At the r2SCAN level, Li2TaVO6 (space group R-3) shows a theoretical band-gap energy of 1.64 eV.